1. GeIrS (P21/c, No. 14): r²SCAN shifted to the HSE06 gap refractive index at long wavelengths 3.68, electronic permittivity 13.5, refractive index at 589 nm 4.43, birefringence at long wavelengths 0.215, birefringence at 589 nm 0.440, onset of direct absorption at 1 per μm 1.80 eV
2. CoMnO12V4 (P1, No. 1): r²SCAN+U shifted to the HSE06 gap refractive index at 589 nm (at 4° from a) 2.15, refractive index at 589 nm (at 47° from b) 2.35, refractive index at 589 nm (at 46° from c) 2.38